DFT results

At the PBEsol level, PtTl2IBr5 (I4mm, #107) shows an E_form of -0.68 eV/atom. According to r2SCAN, AlCuLaSi2 (I-4m2, #119) has an E_form of -0.51 eV/atom. At the MACE-MPA-0 (machine-learned potential) level, TiLaNO2 (I212121, #24) shows an E_form of -2.83 eV/atom. At the r2SCAN+SOC level, ordered In0.5Ga0.25Al0.25Sb0.5As0.5 (P1, #1) (remark: doubtful: it includes the strain energy of another functional's geometry) shows an E_form of -0.34 eV/atom. According to PBEsol, PbZrF6 (Fm-3m) has an E_form of -3.24 eV/atom. According to r2SCAN, PdAgSrGe2 (I-4m2, #119) has an E_form of -0.52 eV/atom. According to LAK, In2AlMg (I-4m2, #119) has an E_form of 0.09 eV/atom. According to PET-OMat-S (machine-learned potential), ordered In0.75Ga0.25N (R3m, #160) has an E_form of -0.05 eV/atom.